Calculated properties

r2SCAN run on Ti2ReB2(201) slab [P4/mbm] finished: work function = 4.52 eV
r2SCAN run on LaPt5 [P6/mmm], (20-21) surface finished: work function = 4.33 eV
r2SCAN+rVV10 run on orthorhombic TaNi3(001) slab, no spin finished: work function = 4.94 eV
r2SCAN run on Ti2Be2Ga(210) slab [P4/mbm] finished: work function = 4.65 eV
r2SCAN run on ZrTaOs(121) slab [Imma] finished: work function = 3.96 eV
r2SCAN run on ScCuGa5(112) slab [P4/mmm] finished: work function = 4.34 eV
r2SCAN run on Al12Si(310) slab [Im-3] finished: work function = 4.18 eV
r2SCAN run on Fe3C-type Pt3Si(021) slab finished: work function = 5.30 eV
r2SCAN run on Zr5Sn3N(0001) slab [P63/mcm] finished: work function = 3.27 eV
r2SCAN run on Zn2Ni3SbO8 [R-3m], (01-15) surface finished: work function = 5.25 eV
r2SCAN run on TaIrSi(210) slab [Pnma] finished: work function = 4.74 eV
r2SCAN run on Hf4O(110) slab [Cmce] finished: work function = 3.75 eV
r2SCAN run on CaPd2Ag(100) slab [I4/mmm] finished: work function = 3.69 eV
r2SCAN run on alpha-Ta2C(01-11) slab finished: work function = 4.46 eV
r2SCAN+rVV10 run on ScTi2N2(011) slab [Immm] finished: work function = 3.80 eV
r2SCAN run on ErWC2(103) slab [Pnma] finished: work function = 3.53 eV